First-principles data

Task: estimate the r2SCAN result for Au2Nb (#191).
Answer: DOS within ~0.2 eV of EF 0.287 states/eV per atom, average Fermi velocity 6.586 10⁵ m/s, polarization-averaged intraband plasma energy 4.653 eV, Drude plasma frequency for light polarized in the basal plane 3.013 eV, bare c-axis plasma frequency ωp,c 6.840 eV and orientationally averaged ρλ figure of merit 17.35 10⁻¹⁶ Ω m²

Q: What does MS1 give for La3CSb (#221)?
A: The DOS within ~0.2 eV of EF is 0.697 states/eV per atom.

Task: estimate the SG4 result for ordered AgIn0.5Ga0.5 (#123) (fixed Mg2InGa cell).
Answer: DOS within ~0.2 eV of EF 0.396 states/eV per atom

Task: estimate the HISS result for InZnAgMn (#99) (remark: doubtful).
Answer: DOS within ~0.2 eV of EF 0.246 states/eV per atom

Q: What does revTPSS give for YCu3As2 (P-3m1) (on the lattice of YCu3P2)?
A: The DOS within ~0.2 eV of EF is 0.090 states/eV per atom.

Q: What does MS2 give for CdMgTe2 (P4/mmm)?
A: The DOS within ~0.2 eV of EF is 0.270 states/eV per atom and the average Fermi velocity is 4.277 10⁵ m/s.

Task: estimate the r2SCAN result for Fe6ZnGe (P4/mmm).
Answer: DOS within ~0.2 eV of EF 0.396 states/eV per atom, spin polarization ratio near the Fermi energy -42.85 % and largest single-site spin moment (m_max) 2.685 μB

Q: What does r2SCAN give for PdV (#123)?
A: The DOS within ~0.2 eV of EF is 0.887 states/eV per atom and the average Fermi velocity is 4.062 10⁵ m/s.

Q: What does LDA give for Mg2YAg (F-43m)?
A: The DOS within ~0.2 eV of EF is 0.574 states/eV per atom, the average Fermi velocity is 3.980 10⁵ m/s, the polycrystalline shear modulus in the Voigt-Reuss-Hill approximation is 27.43 GPa, the Young's modulus E in the Hill approximation is 71.81 GPa, the elastic stiffness constant C11 is 82.03 GPa and the elastic stiffness constant C12 is 52.92 GPa.

Q: What does PBEsol give for AlMoC (#129)?
A: The DOS within ~0.2 eV of EF is 0.493 states/eV per atom, the polarization-averaged intraband plasma energy is 6.592 eV, the Drude plasma frequency for light polarized in the basal plane is 7.647 eV, the bare c-axis plasma frequency ωp,c is 3.664 eV, the orientationally averaged ρλ figure of merit is 8.005 10⁻¹⁶ Ω m² and the in-plane ρλ product is 6.090 10⁻¹⁶ Ω m².

Task: estimate the r²SCAN+rVV10+SOC result for Al2W (#63) (3 GPa).
Answer: DOS within ~0.2 eV of EF 0.243 states/eV per atom

Q: What does r²SCAN+SOC give for ordered Mo0.625W0.375 (#123) (fixed Ta5W3 cell)?
A: The DOS within ~0.2 eV of EF is 0.493 states/eV per atom.

Task: estimate the LDA result for PbHf3C (#63).
Answer: DOS within ~0.2 eV of EF 0.450 states/eV per atom

Task: estimate the HSE06 result for InPdZr2 (#123).
Answer: DOS within ~0.2 eV of EF 0.629 states/eV per atom and average Fermi velocity 4.431 10⁵ m/s

Task: estimate the HSE06 result for AuSc2Ag (#225).
Answer: DOS within ~0.2 eV of EF 0.518 states/eV per atom and average Fermi velocity 6.333 10⁵ m/s

Task: estimate the PBEsol result for Bi2GeS (#122) (fixed Tl2GeS cell).
Answer: DOS within ~0.2 eV of EF 0.509 states/eV per atom